[MACE-MPA-0 (machine-learned potential)] Ru3Rh2Co5 in P3m1: shear modulus (VRH average) = 120.1 GPa, Young's modulus (Voigt–Reuss–Hill average) = 307.6 GPa, C11 = 430.1 GPa, C12 = 166.3 GPa, C13 = 126.6 GPa, C33 = 410.4 GPa
[r2SCAN] Cs2K2ZnBiSb in R3m: shear modulus (VRH average) = 5.95 GPa, Young's modulus (Voigt–Reuss–Hill average) = 15.17 GPa, VRH Poisson's ratio = 0.275, longitudinal wave speed c_L in a polycrystal = 2.299 km s⁻¹, speed of sound (shear waves, polycrystal) = 1.281 km s⁻¹, elastic-constant Debye temperature T_D = 116.5 K